At the level of a mean-field microkinetic model on r²SCAN+rVV10//rev-vdW-DF2 (worse than guessing on published processes), thermal-mode ALD Ru on Ru(0001) (precursor: RuF5, co-reactant: H2) (doses: 10 Pa for 2 s then 100 Pa for 10 s, with 5 s purges) (remark: this model missed its lab check; self-limited growth; the outcome rests on a by-product's vapour pressure, which is very unsure) shows a net Ru growth per cycle (200 °C) of 3.6 atoms/nm².